First-principles data

ωB97X-D3(BJ) predicts that the transition state for the gas-phase silylation reaction Mo(CH2CHCH2)4 + SiH4 → Mo(CH2CHCH2)3(SiH3) + CH3CHCH2 (reaction path with spin multiplicity 1) has a bond-forming H···C distance of 1.68 angstrom and a Mayer bond order (MBO) of the H–C bond being formed of 0.18. ωB97X-D3(BJ) predicts that the transition state of the gas-phase protolysis Al(C2H5)I2 + HI → AlI3 + C2H6 (singlet path) has a bond-forming H···C distance of 1.71 angstrom and a Mayer bond order (MBO) of the H–C bond being formed of 0.14. ωB97X-D3(BJ) gives the gas-phase protolysis Cu(P(CH3)3)Cp + HI → Cu(P(CH3)3)I + CpH a length of the newly formed H–C bond in the second product of 1.11 angstrom and a Mayer bond order of the second product's new hydrogen–carbon bond of 0.92. ωB97X-D3(BJ) predicts that the SiHF(CH3)2 + HF → SiHF2CH3 + CH4 TS (protolysis, gas phase) (reaction path with spin multiplicity 1) has a bond-forming H···C distance of 1.31 angstrom and a Mayer bond order (MBO) of the H–C bond being formed of 0.47. ωB97X-D3(BJ) predicts that the reactant-complex minimum on the gas-phase potential energy surface for the protolysis Ga(CH3)3 + (CH3)2NNH2 → Ga(CH3N(CH3)NH)(CH3)2 + CH4 (spin multiplicity 1) has a r(H–C) for the bond made in the reaction of 2.52 angstrom and a Mayer bond index of the H-C bond that the reaction creates of 0.03. ωB97X-D3(BJ) predicts that the transition state of the gas-phase protolysis MgCp2 + HCOOH → Mg(HCOO)Cp + CpH (reaction path with spin multiplicity 1) has a bond-forming H···C distance of 1.37 angstrom and a Mayer bond order (MBO) of the H–C bond being formed of 0.47. ωB97X-D3(BJ) predicts that the Mo(CH2CHCH2)4 + HCl → Mo(CH2CHCH2)3Cl + CH3CHCH2 TS (protolysis, gas phase) (step 1 of 2 on the singlet surface) has a r(H–C) for the bond made in the reaction of 1.35 angstrom and a Mayer bond index of the H-C bond that the reaction creates of 0.41. ωB97X-D3(BJ) predicts that the Ga(C2H5)3 + CH3CH2OH → Ga(CH3CH2O)(C2H5)2 + C2H6 TS (protolysis, gas phase) (reaction path with spin multiplicity 1) has a bond-forming H···C distance of 1.45 angstrom and a Mayer bond order (MBO) of the H–C bond being formed of 0.39.